3C-silicon carbide, interstitial Zn (Zn_i), q = +2 by PBEsol (partly with r2SCAN force constants) + T-matrix (remark: not checked against measurements; the defect's scattering is probably a little low; a charged defect's resonance can depend on the cell's size) → minimum resonant phonon-scattering frequency, sharp or broad, from the phase shifts δ(ω) 5.2 THz